Simulation summary

A neutral vacancy on the Al sublattice in Al2Cu [P-3m1, trigonal] (+2% biaxial strain in the (0001) plane (cubic {111}), 27-atom supercell, Al-rich conditions) was studied in PBE+D3 (remark: doubtful: it includes the strain energy of another functional's geometry), where its ΔE_f equals 1.64 eV. A neutral vacancy on the O sublattice (next to 2 Nb and 1 W) in HfW2NbO8 [P2/m, monoclinic] (24 atoms per supercell, pure elements as reference) was studied in WC (remark: doubtful: it includes the strain energy of another functional's geometry), where its ΔE_f equals 5.92 eV.